Crystal & System & Theory & Remark & min E$_{seg}$ vs. interstitial solute in bulk Ru (E$_{seg}$ < 0: segregation favored) [eV] \\
\hline
N at the coincidence interface of Ru(0001) with TiN(001) & one solute atom per 1.01 nm², matched at 16:11 surface cells, rotated by 4.3°, TiN strained by 3.1% and -0.2% & RPBE & not checked against measurements; an idealized interface, with no sites tried inside the TiN & -1.22 \\